DFT results

Ruddlesden-Popper Sr2TiO4, (001) film at +1% biaxial strain, space group I4/mmm / r2SCAN+rVV10 (remark: not checked against measurements) / ECoN(Ti) 6 / greatest distance of any Ti atom from its ideal site 0.00 Å / greatest distance of any O atom from its ideal site 0.04 Å
the aqueous cleavage of the Al-O bond of AlF2(H2O)-OAl(OH)2(H2O) (a cluster model of Al2O3) by H3PO4, 3 further explicit waters, etchant at 1 mol/L, a path on which the metal first binds the new group / ωB97M-V/SMD//B3LYP-D4 (remark: this method missed its lab check; the metal has fewer neighbors than in many solids, so may react far more easily than its film; the metal may hold too few waters; ωB97M-V's barriers on metals are below measured ones; forms with a further bridge, which can be much lower, were left out) / largest free energy barrier at 25 °C measured from the reactants or any preceding minimum 35.4 kJ/mol / log10 of the per-bond transition state theory rate in s⁻¹ at 25 °C in 1 M etchant 6.6
gas-phase dissociation ZrCl2(OEt) → ZrCl(OEt) + Cl / PBE0-D3(BJ)//ωB97X-D3(BJ) (remark: not checked against measurements; a ground state's spin is unsure) / bond cleavage energy at 0 K 5.33 eV
amorphous Si28B24N54C8H10 cell representing SiBCN with 8 at.% H, reaction Si-C + NH3 → Si-NH2 + H-C of one molecule with one Si-C bond, for one representative 1.81 Å Si–C bond, attacked Si coordinated by 2 N and 2 C, leaving C by 2 B and 2 Si, at 81°, 104° and 132° to the breaking bond / transition-state theory on r2SCAN+rVV10 (remark: not checked against measurements; the glass is a bond-switching model; other bonds change too; this glass's gap and easiest reactions may be those of defects; the attacked bond doesn't fully break; no tunnelling or back reaction) / log₁₀ k (k in s⁻¹, from the reactant complex, 400 °C) -18.3 / log10(r/s⁻¹) for the per-bond rate r at 400 °C and an equilibrium gas pressure of 1 bar -19.3 / log₁₀ k (k in s⁻¹, from the reactant complex, 900 °C) -6.0 / log10(r/s⁻¹) for the per-bond rate r at 900 °C and an equilibrium gas pressure of 1 bar -8.9
the aqueous cleavage of the Nb-O bond of NbO(OH)2-ONbO(OH)2 (a cluster model of Nb2O5) by H3PO4, 3 further explicit waters, etchant at 1 mol/L, a path on which the metal first binds the new group / r2SCAN-D4/SMD//B3LYP-D4 (remark: this method missed its lab check; in ωB97M-V/SMD it lies below a neighboring minimum, so is no barrier from that side; includes the metal's uptake of water; the metal may hold too few waters; forms with a further bridge, which can be much lower, were left out) / G(TS2) − G(separated reactants) for H transfer at 25 °C -20.6 kJ/mol / ΔG(TS4) vs. separated reactants (Nb–O cleavage, 25 °C) -13.7 kJ/mol
amorphous InGaZnO4 of low density (4.75 g/cm³), In atom (with a share of the trapped electrons; neighbours O at 2.14, 2.30 and 2.44 Å; nearest metal Zn at 3.24 Å; 3.88 Å from the defect) at interstitial H (charge -1; as a hydroxyl; nearest metals Ga at 2.3 Å, Zn at 2.5 Å, Ga at 2.7 Å, Ga at 2.8 Å and Zn at 3.0 Å) / HSE06 on r2SCAN geometries (remark: such values missed their lab check, which had only other elements; a learned potential made the glass; it may ionize in a larger cell; metals trap two of the electrons, and in HSE06 such forms are almost never as stable as charge +1; includes a lasting rearrangement of the glass) / indium-115 quadrupolar coupling C_Q -303 MHz / electric-field-gradient (EFG) asymmetry η 0.70
orthorhombic titanium disilicide (TiSi2) in No. 70, Co in solid solution, chemical potentials bounded by the elemental phases or spontaneous vacancy formation, competing compounds not considered / optB86b-vdW on r2SCAN geometries (remark: not checked against measurements) / equilibrium interstitial diffusion activation energy Q in the Ti-rich limit, measured from its lowest-energy site 1.95 eV / equilibrium interstitial diffusion activation energy Q in the Si-rich limit, measured from its lowest-energy site 2.43 eV
gas-phase ion-pair formation e⁻ + Co(MeCp)(CO)2 → Co(CO)2⁺ + MeCp⁻ + e⁻ / ωB97M-V//ωB97X-D3(BJ) (remark: not checked against measurements) / E_th (thermochemical, 0 K) 8.36 eV